Simulation summary

Compound  Case  Functional  Remark  Result
amorphous ternary oxide containing indium and gallium in a mole ratio of 1 to 5  Ga atom (bonded to 4 O at 1.84 to 1.91 Å) (the higher in coupling of 2 such), melt-quench model no. 8, without defects  LAK on r2SCAN geometries  such values missed their lab check; a learned potential made the glass  ⁷¹Ga QCC (C_Q) 17.4 MHz
In-Ga-Zn oxide (amorphous, 1:4:1 metal atomic ratio)  Ga atom (bonded to 4 O; 3.74 Å from the defect) at interstitial H (charge +1; as a hydroxyl; nearest metals Zn at 2.4 Å, Ga at 2.5 Å, Ga at 2.5 Å, In at 2.7 Å and In at 2.8 Å)  r²SCAN  such values missed their lab check; a learned potential made the glass  ⁷¹Ga QCC (C_Q) 16.5 MHz; quadrupole asymmetry parameter η 0.62
amorphous ternary oxide containing gallium and zinc in a mole ratio of 5 to 1  Ga atom (bonded to 5 O; 3.15 Å from the defect) at interstitial H (charge -1; as a hydroxyl; nearest metals Ga at 2.3 Å, Ga at 2.3 Å, Zn at 3.0 Å, Ga at 3.0 Å and Ga at 3.1 Å)  r²SCAN  such values missed their lab check; a learned potential made the glass; the structure isn't a minimum in HSE06; metals trap two of the electrons  ⁷¹Ga QCC (C_Q) -6.5 MHz; quadrupole asymmetry parameter η 0.82